Computed values

* NiFe in C2/m: DFT-PBEsol magnetic moment 1.64 μ_B/atom; vs experiment: Fe0.5Ni0.5 (alloy, Fm-3m): saturation moment per atom 1.56 μB (single crystal, 300 K, disordered, volume magnetization)